Calculated properties

crystal & symmetry & case & theory & result \\
\hline
HfSSe & #156 & -1.5% [0001] uniaxial strain & PBE+D3(BJ) & average volume per atom 22.6 Å³/atom \\
TaTeF2 & P4/mmm & - & r2SCAN+rVV10 & average volume per atom 22.0 Å³/atom \\
ordered In$_{0.6}$Al$_{0.4}$As$_{0.4}$Sb$_{0.6}$ & #160 & (0001) biaxial strain, ε = -2% & PET-OMat-S (machine-learned potential) & average volume per atom 30.2 Å³/atom \\
LaTiFe$_4$Si$_4$ & #12 & +3% [010] uniaxial strain & DFT-PBE & a 10.10 Å; lattice constant b 4.049 Å; unit cell dimension c 7.771 Å; volumetric mass density 5.879 g cm⁻³; average nearest-neighbour interatomic distance 2.373 Å; shortest center-to-vertex distance in the Si coordination polyhedron 2.195 Å \\